Calculated properties

## bare NiAl(110) surface, reaction Hf(NMe2)4 → Hf(NMe2)3* + NMe2* (Hf(NMe2)4 = tetrakis(dimethylamido)hafnium) at a full inhibitor layer of butanethiol (bound by BuSH → C4H9S* + ½ H2; 6.5 per nm²), A = 0.92 nm² per cell
r²SCAN+rVV10 results
remark: not checked against measurements; a surface atom is drawn up, over an unknown barrier; an inhibitor lifts off the surface, over an unknown barrier; an unconfirmed saddle; crowded by its periodic images; includes a rearrangement of the surface
activation barrier relative to the adsorbed state: 2.31 eV

## bare TiC(100) surface, reaction RuCp2 → C10H9Ru* + H* (by C-H scission; RuCp2 = bis(cyclopentadienyl)ruthenium), A = 1.21 nm² per cell
optB88-vdW//r²SCAN+rVV10 results
remark: r2SCAN+rVV10 missed its lab check on barriers
activation barrier relative to the adsorbed state: 0.99 eV
saddle-point energy relative to the isolated reactants: 0.29 eV

## clean Pt(111), reaction C6H9* + H2O → hexyne + OH* at a full inhibitor layer of 3-hexyne (bound by hexyne → C6H9* + ½ H2; 3.0 per nm²), A = 1.67 nm² per cell
optB88-vdW//r²SCAN+rVV10 results
remark: r2SCAN+rVV10 missed its lab check on layers' densities and losses
activation barrier relative to the adsorbed state: 1.84 eV
saddle-point energy relative to the isolated reactants: 1.56 eV
energy of the adsorbed products relative to the separated reactants: 0.43 eV
overall energy change of reaction from isolated reactants to isolated products: 2.14 eV
gaseous product desorption energy: 1.71 eV

## Ge(100)-(2×1), with one H on each dimer atom, reaction MoF6 → MoF5* + F*, 1.28 nm² cell
rev-vdW-DF2//r²SCAN+rVV10 results
remark: r2SCAN+rVV10 missed its lab check on barriers; a structure isn't fully relaxed; an electron probably moves on adsorption; its electronic state is in doubt
activation barrier relative to the adsorbed state: 1.80 eV

## amorphous Si3N4 with 4.3 NH2 and 4.3 NH per 100 Å² of surface, reaction C4H7O2* + H2O → nPrCOOH + OH* at a full inhibitor layer of butanoic acid (bound by nPrCOOH + NH2* → C4H7O2* + NH3; 4.3 per nm²), A = 1.16 nm² per cell
HSE06-D3(BJ)//r²SCAN+rVV10 results
remark: r2SCAN+rVV10 missed its lab check on layers' densities and losses; a higher saddle may lie on the way; a lower path may exist; an unconfirmed saddle; its edge-sharing tetrahedra may be unusually reactive; one patch of a glass that a learned potential made; the slab has a lower form
activation barrier relative to the adsorbed state: 0.95 eV
saddle-point energy relative to the isolated reactants: 0.30 eV

## Si0.5Ge0.5(100) with Si-OH and Ge-H on every dimer, zigzagging between the two sides of the row, reaction O-H* + HfCl4 → O-HfCl3* + HCl, A = 1.22 nm² per cell
HSE06-D3(BJ)//r²SCAN+rVV10 results
remark: r2SCAN+rVV10 missed its lab check on barriers; one random arrangement of the alloy
activation barrier relative to the adsorbed state: 0.78 eV
saddle-point energy relative to the isolated reactants: -0.59 eV

## amorphous HfO2 with 6.7 OH per nm², reaction C5H10F3OSi* + H* → C5H11F3OSi at a full inhibitor layer of (dimethylamino)dimethyl(3,3,3-trifluoropropyl)silane (bound by SiMe2(C2H4CF3)(NMe2) + H* → SiC5H10F3* + C2H7N; 1.7 per nm²), 1.19 nm² cell
optB88-vdW//r²SCAN+rVV10 results
remark: r2SCAN+rVV10 missed its lab check on layers' densities and losses; one patch of a glass that a learned potential made
kinetic barrier: 0.76 eV
energy change of reaction, with the products still adsorbed: 0.70 eV
reaction energy with products at infinite separation: 2.42 eV
gaseous product desorption energy: 1.73 eV

## clean Ru(0001), reaction Hf(NEtMe)4 → C12H31HfN4* + H* (by C-H scission; Hf(NEtMe)4 = tetrakis(ethylmethylamido)hafnium) at a full inhibitor layer of pyridine (bound by pyridine → pyridine*; 2.5 per nm²), A = 1.57 nm² per cell
optB88-vdW//r²SCAN+rVV10 results
remark: not checked against measurements; the inhibitors move aside, over an unknown barrier
activation barrier relative to the adsorbed state: 0.91 eV

## model SiOCH: methylated a-SiO2, 2.8 Si-CH3 nm⁻², 1.4 OH nm⁻², reaction O-H* + Co(iPr-amd)2 → O-Co(iPr-amd)* + HiPr-amd (Co(iPr-amd)2 = bis(N,N'-diisopropylacetamidinato)cobalt), A = 1.45 nm² per cell
HSE06-D3(BJ)//r²SCAN+rVV10 results
remark: r2SCAN+rVV10 missed its lab check on barriers; one patch of a glass that a learned potential made; the slab may have a lower form
activation barrier relative to the adsorbed state: 0.19 eV
saddle-point energy relative to the isolated reactants: -1.01 eV

## disordered RuO2 layer on Ru(0001), with 3.8 OH per nm² (a model of ruthenium's native oxide), reaction O-H* + Mo(NtBu)2(NMe2)2 → O-Mo(NtBu)(NHtBu)(NMe2)2* (Mo(NtBu)2(NMe2)2 = bis(tert-butylimido)bis(dimethylamido)molybdenum), 1.57 nm² cell
optB88-vdW//r²SCAN+rVV10 results
remark: r2SCAN+rVV10 missed its lab check on barriers; a structure isn't fully relaxed; includes a change of the surface's moments; its electronic state is in doubt; one patch of a glass that a learned potential made
activation barrier relative to the adsorbed state: 0.86 eV

## amorphous WO3 surface bearing 4.1 OH groups per square nanometer, a model of the native oxide on W metal, reaction C5H13O3Si* + H* → C5H14O3Si at a full inhibitor layer of trimethoxy(propyl)silane (bound by Si(nPr)(OMe)3 + H* → SiC5H13O2* + CH4O; 2.0 per nm²), A = 1.46 nm² per cell
optB88-vdW//r²SCAN+rVV10 results
remark: r2SCAN+rVV10 missed its lab check on layers' densities and losses; one patch of a glass that a learned potential made; the reference surface relaxed to a lower form
kinetic barrier: 1.87 eV
energy change of reaction, with the products still adsorbed: 0.63 eV

## (110)-oriented W with a (2×1) superstructure of O in threefold hollows (one O per two surface W atoms), reaction MoO2Cl2 → MoO2Cl* + Cl*, A = 1.13 nm² per cell
rev-vdW-DF2//r²SCAN+rVV10 results
remark: r2SCAN+rVV10 missed its lab check on barriers; a bond of the adsorbed molecule is much longer than in the gas; a lower path may exist; a structure isn't fully relaxed; other bonds change too
activation barrier relative to the adsorbed state: 0.31 eV

## clean Rh(111), reaction MoF6 → MoF5* + F*, A = 0.99 nm² per cell
RPBE//r²SCAN+rVV10 results
remark: r2SCAN+rVV10 missed its lab check on barriers; its electronic state is in doubt; r2SCAN+rVV10's magnetism here may be an artefact
activation barrier relative to the adsorbed state: 1.14 eV
saddle-point energy relative to the isolated reactants: 1.18 eV

## amorphous Ta2O5 with 4.7 OH per nm², carrying the product of O-H* + Ru(acac)2(CO)2 → O-Ru(acac)(CO)2* + Hacac, reaction Ru(acac)(CO)2* + H2 → RuH(CO)2* + Hacac, A = 1.27 nm² per cell
rev-vdW-DF2//r²SCAN+rVV10 results
remark: not checked against measurements; a lower path may exist; one patch of a glass that a learned potential made; the precursor's own reaction is doubtful; the reference surface relaxed to a lower form; the slab has a lower form
activation barrier relative to the adsorbed state: 1.71 eV
saddle-point energy relative to the isolated reactants: 1.63 eV

## bare Ta(110), reaction Hf(NMe2)4 → HfC6H18N3* + C2H5N* + H* (in which further bonds part too; Hf(NMe2)4 = tetrakis(dimethylamido)hafnium), 1.23 nm² cell
r²SCAN+rVV10 results
remark: this method missed its lab check on barriers
activation barrier relative to the adsorbed state: 0.47 eV
saddle-point energy relative to the isolated reactants: -3.04 eV

## wurtzite CoO(0001) with 5.7 bridging OH per nm² (a model of cobalt's native oxide), carrying the product of Ru(EtCp)2 → C14H17Ru* + H* (by C-H scission, and then H2O leaves to the gas, taking the surface's OH with it), reaction Ru(EtCp)(C7H8)* + H2 → RuH(C7H8)* + EtCpH, A = 1.40 nm² per cell
HSE06-D3(BJ)//r²SCAN+rVV10 results
remark: not checked against measurements; a higher saddle may lie on the way; a lower path may exist; a spin crossing wasn't calculated; the precursor's own reaction is doubtful
activation barrier relative to the adsorbed state: 2.34 eV
saddle-point energy relative to the isolated reactants: 2.23 eV

## native copper oxide modeled as Cu2O(100) with 5.6 bridging OH nm⁻², reaction butanal → butanal* (bound by its C and its O, with one of the surface's OH pulled off it and onto the C), A = 1.43 nm² per cell
rev-vdW-DF2//r²SCAN+rVV10 results
remark: r2SCAN+rVV10 missed its lab check on barriers
activation barrier relative to the adsorbed state: 0.85 eV
saddle-point energy relative to the isolated reactants: 0.22 eV

## bare TiN(100), reaction Y(MeCp)3 → C18H20Y* + H* (by C-H scission, on the surface's metal atoms; Y(MeCp)3 = tris(methylcyclopentadienyl)yttrium) at a full inhibitor layer of butanethiol (bound by BuSH → C4H9S* + ½ H2; 5.6 per nm²), 1.78 nm² cell
rev-vdW-DF2//r²SCAN+rVV10 results
remark: not checked against measurements; from a constrained structure, not a true saddle; its electronic state is in doubt; the inhibitors move aside, over an unknown barrier; the reference layer relaxed to a lower form
activation barrier relative to the adsorbed state: 5.64 eV

## bare Cu(111), reaction HfCp2Me2 → Hf(C5H5)2Me* + Me* (HfCp2Me2 = bis(cyclopentadienyl)dimethylhafnium), 0.88 nm² cell
optB88-vdW//r²SCAN+rVV10 results
remark: r2SCAN+rVV10 missed its lab check on barriers; an approximate top, which may be no true saddle; an unconfirmed saddle
activation barrier relative to the adsorbed state: 0.78 eV
saddle-point energy relative to the isolated reactants: -0.09 eV

## clean Mo(110), reaction C2H5* → C2H4 + H* at a full inhibitor layer of iodoethane (bound by EtI → C2H5* + I*; 2.6 per nm²), A = 1.54 nm² per cell
optB88-vdW//r²SCAN+rVV10 results
remark: r2SCAN+rVV10 missed its lab check on layers' densities and losses
kinetic barrier: 0.33 eV
energy change of reaction, with the products still adsorbed: 0.03 eV
reaction energy with products at infinite separation: 1.03 eV
gaseous product desorption energy: 1.00 eV

## amorphous MoO3 with 4.1 × 10¹⁴ OH/cm² (model of Mo native oxide), reaction C4H9S* + H2O → BuSH + OH* at a full inhibitor layer of butanethiol (bound by BuSH + OH* → C4H9S* + H2O; 4.1 per nm²), A = 1.46 nm² per cell
optB88-vdW//r²SCAN+rVV10 results
remark: r2SCAN+rVV10 missed its lab check on layers' densities and losses; from a constrained structure, not a true saddle; one patch of a glass that a learned potential made
activation barrier relative to the adsorbed state: 1.21 eV
saddle-point energy relative to the isolated reactants: 0.76 eV

## amorphous TiO2 with an OH density of 4.1 nm⁻² and an adsorbed O-Ru(dmpd)* left by O-H* + Ru(dmpd)2 with loss of Hdmpd, reaction Ru(dmpd)* + H2 → RuH(dmpd)* + H* (with that H on an atom that held the fragment), A = 1.46 nm² per cell
HSE06-D3(BJ)//r²SCAN+rVV10 results
remark: not checked against measurements; one patch of a glass that a learned potential made; the precursor's own reaction is doubtful
activation barrier relative to the adsorbed state: 0.61 eV
saddle-point energy relative to the isolated reactants: 0.07 eV
energy of the adsorbed products relative to the separated reactants: -0.67 eV

## clean C54-TiSi2(001), reaction C2H3O2* + H2O → AcOH + OH* at a full inhibitor layer of acetic acid (bound by AcOH → C2H3O2* + H*; 3.2 per nm²), A = 1.57 nm² per cell
optB88-vdW//r²SCAN+rVV10 results
remark: r2SCAN+rVV10 missed its lab check on layers' densities and losses; includes a rearrangement of the surface; the slab has a lower form
activation barrier relative to the adsorbed state: 0.70 eV

## bare NiSi(010) surface, indexed in Pnma with b as the shortest axis, reaction Hf(NEtMe)4 → Hf(NEtMe)3* + NEtMe* (with further changes of bonds; Hf(NEtMe)4 = tetrakis(ethylmethylamido)hafnium), A = 2.26 nm² per cell
r²SCAN+rVV10 results
remark: this method missed its lab check on barriers; other bonds change too; the saddle may be that of another motion; the slab has a lower form
activation barrier relative to the adsorbed state: 1.14 eV
saddle-point energy relative to the isolated reactants: -2.07 eV

## amorphous Si2N2O with 1.7 NH2, 3.4 OH and 3.4 NH per nm², reaction Mo(PhEt)2 → Mo(PhEt)* + PhEt (Mo(PhEt)2 = bis(ethylbenzene)molybdenum), 1.18 nm² cell
r²SCAN+rVV10 results
remark: this method missed its lab check on barriers; a lower path may exist; a spin crossing wasn't calculated; a structure isn't fully relaxed; crowded by its periodic images; its edge-sharing tetrahedra may be unusually reactive; one patch of a glass that a learned potential made; the products lie above the transition state; the saddle may be that of another motion; the slab has a lower form
activation barrier relative to the adsorbed state: 2.95 eV
saddle-point energy relative to the isolated reactants: 1.99 eV

## O-Ru(EtCp)*-modified a-Al2O3 (7.2 OH per square nanometre), the chemisorbed product of O-H* + Ru(EtCp)(NC4H4) → O-Ru(EtCp)* + pyrrole, reaction Ru(EtCp)* + H2 → RuH(EtCp)* + H* (with that H on an atom that held the fragment), A = 1.11 nm² per cell
optB88-vdW//r²SCAN+rVV10 results
remark: not checked against measurements; one patch of a glass that a learned potential made; the precursor's own reaction is doubtful; the reference surface relaxed to a lower form; the slab has a lower form
activation barrier relative to the adsorbed state: 1.01 eV
saddle-point energy relative to the isolated reactants: 0.84 eV
energy of the adsorbed products relative to the separated reactants: 0.78 eV

## a-InGaZnO4 (6.9 OH/nm²), reaction Hf(OtBu)4 → Hf(OtBu)3* + OtBu* (with one of the surface's OH pulled off it and onto the Hf in the product's settled form; Hf(OtBu)4 = tetrakis(tert-butoxo)hafnium), A = 2.33 nm² per cell
optB88-vdW//r²SCAN+rVV10 results
remark: r2SCAN+rVV10 missed its lab check on barriers; a lower path may exist; includes a rearrangement of the surface; one patch of a glass that a learned potential made; the adsorbed molecule has a nearly broken bond; the slab has a lower form
activation barrier relative to the adsorbed state: 1.56 eV

## bare (001) surface of tetragonal β-Mo2N-type W2N, reaction Ru(EtCp)2 → C14H17Ru* + H* (by C-H scission, on the surface's metal atoms; Ru(EtCp)2 = bis(ethylcyclopentadienyl)ruthenium), A = 1.46 nm² per cell
r²SCAN+rVV10 results
remark: this method missed its lab check on barriers; crowded by its periodic images; the adsorbed molecule has a nearly broken bond; the slab has a lower form
activation barrier relative to the adsorbed state: 0.20 eV

## hydroxylated monoclinic ZrO2(-111), with 4.5 bridging OH per nm², carrying the product of O-H* + MoO2(acac)2 → O-MoO2(acac)* + Hacac, reaction MoO2(acac)* + H2 → (MoO2(acac)·H2)* (with its H-H bond parted), A = 1.33 nm² per cell
HSE06-D3(BJ)//r²SCAN+rVV10 results
remark: not checked against measurements; a lower path may exist
activation barrier relative to the adsorbed state: 1.51 eV
saddle-point energy relative to the isolated reactants: 1.32 eV

## Si(100)(2×1) saturated with one NH2/H pair per dimer (all NH2 on one side of the row), reaction N-H* + Hf(NEtMe)4 → N-Hf(NEtMe)3* + HNEtMe (Hf(NEtMe)4 = tetrakis(ethylmethylamido)hafnium), A = 1.18 nm² per cell
HSE06-D3(BJ)//r²SCAN+rVV10 results
remark: r2SCAN+rVV10 missed its lab check on barriers; crowded by its periodic images
activation barrier relative to the adsorbed state: 0.32 eV
saddle-point energy relative to the isolated reactants: -0.72 eV